{"formula": "ZrTiSi4", "sg": "Amm2", "case": "(010) surface, 7.2 Å film", "xc": "DFT-PBE", "electron work function [eV]": 4.37}
{"formula": "CrMoCN", "sg": "P-6m2, no. 187", "case": "(11-20)-oriented surface, 6.9 Å slab", "xc": "DFT-PBEsol", "remark": "doubtful", "electron work function [eV]": 4.17}
{"formula": "NbWTe2S2", "case": "sheet", "xc": "DFT-PBE", "electron work function [eV]": 4.89}
{"formula": "AuBiTe4", "sg": "P2/m, no. 10", "case": "(100)-oriented surface, 11.7 Å slab", "xc": "DFT-PBE", "electron work function [eV]": 4.89}
{"formula": "Cu2TlSe2", "sg": "I4/mmm", "case": "(100) surface, 5.7 Å film", "xc": "DFT-r2SCAN", "electron work function [eV]": 5.29}
{"formula": "Hf2CN", "sg": "R-3m, no. 166", "case": "(10-10)-oriented surface, 3.7 Å slab", "xc": "DFT (LDA)", "electron work function [eV]": 3.89}
{"formula": "MnP-type platinum silicide", "case": "(010)-oriented surface, 5.4 Å slab", "xc": "DFT-PBEsol", "electron work function [eV]": 4.86, "observed": "PtSi (Pnma): work function = 5.4 eV (approximate mid-value of reported values)"}
{"formula": "Cs2NF", "case": "(100) film, roughly 7 angstroms thick, using the ordered phase's crystallographic axes, outermost cesium atoms replaced by sodium", "xc": "DFT-PBEsol", "electron work function [eV]": 1.22}
{"formula": "W", "sg": "Im-3m", "case": "(111) surface, 10.1 Å film", "xc": "DFT (LDA)", "electron work function [eV]": 4.53, "observed": "work function = 4.38 eV (single crystal, (111) face, from Richardson plot, thermionic emission)"}
{"formula": "TiNbO4", "sg": "I-4m2", "case": "(100) surface, 5.9 Å film", "xc": "DFT (LDA)", "electron work function [eV]": 3.87}
{"formula": "MnCuCdAl", "sg": "P4mm, no. 99", "case": "(110)-oriented surface, 6.0 Å slab", "xc": "DFT (LDA)", "electron work function [eV]": 4.54}
{"formula": "CoCuSi2", "sg": "Pmc21", "case": "(010) surface, 11.3 Å film", "xc": "DFT-PBEsol", "electron work function [eV]": 4.09}
{"formula": "Zr", "case": "(10-10) film, about 11 Å thick, with Ti for the outermost Zr", "xc": "DFT-PBEsol", "electron work function [eV]": 4.05}
{"formula": "HfNiSi2", "sg": "Pmn2_1, no. 31", "case": "(100)-oriented surface, 3.9 Å slab", "xc": "DFT-PBE", "electron work function [eV]": 4.42}
{"formula": "rock salt titanium nitride", "sg": "Fm-3m, no. 225", "case": "(001)-oriented surface, 6.4 Å slab", "xc": "DFT-PBEsol", "electron work function [eV]": 3.11, "observed": "TiN (Fm-3m): work function = 4.7 eV"}
{"formula": "Sc2Pt", "sg": "Pnma, no. 62", "case": "(001)-oriented surface, 8.3 Å slab", "xc": "DFT-PBEsol", "electron work function [eV]": 2.50}
{"formula": "tetrapalladium sulfide (Pd4S)", "sg": "P-42_1c, no. 114", "case": "(100)-oriented surface, 7.7 Å slab", "xc": "DFT-r2SCAN", "electron work function [eV]": 4.87}
{"formula": "Ta2NbCN2", "sg": "Amm2, no. 38", "case": "(010)-oriented surface, 4.6 Å slab", "xc": "DFT-r2SCAN", "electron work function [eV]": 4.45}
{"formula": "MoCoNiSi3", "sg": "R3m, no. 160", "case": "(11-20)-oriented surface, 5.7 Å slab", "xc": "DFT-PBE", "electron work function [eV]": 4.44}
{"formula": "Cu2HfP2", "sg": "P-3m1", "case": "(0001) surface, 12.1 Å film", "xc": "DFT-r2SCAN", "electron work function [eV]": 4.44}
{"formula": "IrNiSi2", "sg": "Pmn2_1, no. 31", "case": "(100)-oriented surface, 7.0 Å slab", "xc": "DFT (LDA)", "electron work function [eV]": 4.95}
{"formula": "Ti2Mo3", "sg": "C2/m", "case": "(100) surface, 6.3 Å film", "xc": "DFT-PBEsol", "electron work function [eV]": 3.43}
{"formula": "carbon (C)", "case": "Li_C defect in a sheet, dopant: Li, 2.08%", "xc": "r2SCAN+rVV10", "remark": "doubtful", "electron work function [eV]": 4.43}
{"formula": "TiCoNiSi6", "sg": "I4mm, no. 107", "case": "(100)-oriented surface, 7.2 Å slab", "xc": "DFT (LDA)", "electron work function [eV]": 4.93}
{"formula": "SrAg2", "sg": "Imma", "case": "(110) surface, 6.0 Å film", "xc": "DFT-r2SCAN", "electron work function [eV]": 3.19}
{"formula": "NiPb3P4", "sg": "I-42m, no. 121", "case": "(100)-oriented surface, 8.9 Å slab", "xc": "DFT-r2SCAN", "remark": "doubtful", "electron work function [eV]": 4.30}
{"formula": "Pd2GeSi", "sg": "Pmn21", "case": "(100) surface, 5.2 Å film", "xc": "DFT-PBE", "electron work function [eV]": 4.52}
{"formula": "D019 lanthanum trialuminide", "case": "(0001)-oriented surface, 9.2 Å slab", "xc": "DFT-PBEsol", "electron work function [eV]": 3.29}
{"formula": "AgCu2Al3", "sg": "C2, no. 5", "case": "(100)-oriented surface, 6.8 Å slab", "xc": "DFT-r2SCAN", "electron work function [eV]": 4.51}
{"formula": "LaIn3", "sg": "Pm-3m", "case": "(111) surface, 5.4 Å film", "xc": "DFT (LDA)", "electron work function [eV]": 3.65}
{"formula": "Li3ZnSn", "sg": "R3m, no. 160", "case": "(11-20)-oriented surface, 9.1 Å slab", "xc": "DFT-PBE", "electron work function [eV]": 3.59}
{"formula": "InGaSe2", "sg": "P4/mmm, no. 123", "case": "(110)-oriented surface, 11.3 Å slab", "xc": "DFT-PBEsol", "electron work function [eV]": 4.40}